Calculated properties

W(110) (clean surface), WOCl4 adsorbed on a full inhibitor layer of butanethiol (bound by BuSH → C4H9S* + ½ H2; 6.1 per nm²), surface cell area 1.48 nm² / r2SCAN+rVV10 (remark: the adsorbed precursor is ionized, so this holds only at about one per cell) / d_min(O_molecule–H_inhibitor): 2.37 Å / precursor W height above the top non-hydrogen atom of the undisturbed layer: 2.2 Å / net QTAIM (Bader) charge of the adsorbed species: -0.65 e